First-principles data

OFR2 predicts that orthorhombic VW₃N₄ (Imm2, #44) (remark: doubtful: it includes the strain energy of another functional's geometry) has an energy of formation of -0.63 eV per atom.

r2SCAN meta-GGA gives a neutral Cu vacancy (13-fold site) in Hf5Cu3 (P4/mmm) (32-atom cell) a density of states within about 0.4 eV of the Fermi level of 0.749 states/eV per atom.